Calculated properties

| crystal | space group | case | theory | remark | result |
|---|---|---|---|---|---|
| Zr3Ti2N5 | I4/mmm | neutral zirconium-on-titanium antisite (Zr_{Ti}), 50-atom cell, from the pure elements | r²SCAN+D3(BJ)-ATM | doubtful: it includes the strain energy of another functional's geometry | formation energy -0.31 eV |
| Hf6N5(1 1 0) | C2/m | 13.7 Å film | PBEsol | - | surface energy 2.52 J/m2 |
| HfZr2MoC4 | C2/m | - | PET-OMat-S (machine-learned potential) | - | bulk modulus 246 GPa |
| TiFe2Si | Fm-3m | - | vdW-DF2 | - | bulk modulus 200 GPa |
| RbPtO6I | P312 | (11-20) surface, 7.8 Å film | r2SCAN | - | electron affinity 5.20 eV |
| HfZr3O | R-3m | chlorine-for-oxygen substitution (Cl_{O}), 1 in 7 | r²SCAN+D3(BJ) | - | substitution energy 4.39 eV |
| UNCl (uranium nitride chloride) | P4/nmm | oxygen-for-nitrogen substitution (O_{N}), 1 in 8 | OFR2 | - | net spin moment of the cell 17 μB; largest spin moment on one atom 2.141 μB |
| MgYCo2Cu2 | Imm2 | - | LAK | - | net magnetic moment 0.35 μB/atom |
| cubic barium zirconate | - | palladium-for-zirconium substitution (Pd_{Zr}), 1 in 8 | r2SCAN | - | substitution energy 9.93 eV |
| Ba5Sr5Mg2 | C2/m | neutral Mg vacancy, 36-atom cell | r2SCAN | - | density of states within about 0.4 eV of the Fermi level 1.364 states/eV per atom |
| Ti3VC3 | Cmcm | neutral titanium vacancy defect (Va_{Ti}) (site 2 of 2), 28-atom cell | PBEsol | doubtful: the average over energy may be far from the value at the Fermi level itself, and can even change the other way | density of states within about 0.4 eV of the Fermi level 0.527 states/eV per atom |
| CoNi6Sb | P4/mmm | neutral Ni vacancy (next to 4 Co and 8 Ni), 32-atom cell, from the pure elements | PBEsol | - | formation energy 1.93 eV |
| NaLiSeO4(1 0 0) | I-4 | 7.9 Å film | HSEsol | - | ionization energy 8.74 eV |
| Zn2Sn2PAs3 | C2 | sulfur-for-phosphorus substitution (S_{P}), 1 in 4 | HSE06 | - | calculated widest gap near the Fermi level 0.687 eV; calculated gap between filled and empty levels 0.000 eV |
| Cs2MgSi | Cmcm | - | HSE06 | - | lattice constant a 11.76 Å; lattice constant b 8.613 Å; lattice constant c 6.711 Å; density 3.109 g/cm³; mean distance to the nearest neighbour 3.261 Å; mean distance from Si to its 2 nearest neighbours 2.582 Å |
| Ag2CuAsO4 | P1 | sulfur-for-oxygen substitution (S_{O}) (site 3 of 4), 1 in 16 | PBEsol | - | substitution energy 1.35 eV |